Simulation summary

According to r²SCAN, antiperovskite La3AlN (face: (1 1 0), rich: La) has an E_surf of the energetically preferred (110) termination in the La-rich limit of 0.88 J/m^2.